Task: estimate the LAK result for CrMo3C2 (Fmm2) (remark: doubtful: it includes the strain energy of another functional's geometry).
Answer: energy of mixing from Cr2C and Mo2C in the I4/mcm structure 49.01 meV/atom